{"compound": "Sr4Te3", "space_group": "R-3m", "method": "HSE06", "computed largest gap near EF [eV]": 0.858}
{"compound": "Mg3CdTa4Cu16", "space_group": "P-43m", "method": "PBEsol", "average volume per atom [Å³/atom]": 13.4}